Simulation summary

We ran r²SCAN on GeTcZr (P4/nmm) and found that its total magnetic moment per atom is 0.33 μB/atom.

We ran PBEsol on an IrRhSc2(111) slab (P4/mmm) and found that its E_surf is 1.96 J/m².

When K4MgP14 (C2/c) is calculated with r²SCAN, the atomic volume is 27.4 A^3/atom.

When ZnIn2Ga2As4Te (Cm) is calculated with G0W0 from r2SCAN, with spin-orbit coupling where it matters, averaged at 300 K, over all directions, the G0W0 avg. electron mass m* is 0.06 m₀.

When mercury sulfide (Pnma) is calculated with r2SCAN+D4 with the gap of HSE06, the minimum wavelength for anomalous GVD in a waveguide is 1629 nm.

When trirutile Al2O6Te is calculated with HSE06, the calculated direct gap Eg^dir is 4.41 eV, the calculated Eg (with SOC) is 4.41 eV, the crystal density is 5.35 g/cm³ and the signed distance to the hull of all other phases (positive above) is -124 meV/atom.

When Fe8MnZr3 (R3m) is calculated with r²SCAN, the maximum local magnetic moment is 3.71 Bohr magnetons, the μ0M is 1.28 T, the absolute value of the spin polarization at EF is 11 % and the magnetic energy difference ΔE = E_other − EFM (lowest-energy other order) is 78 meV per magnetic atom.

When Li3NbP4Sr2 (P-3m1) is calculated with r²SCAN, the crystal density is 3.08 g/cm³, the signed distance to the hull of all other phases (positive above) is 25 meV/atom and the atomisation energy per atom is 3.87 eV per atom.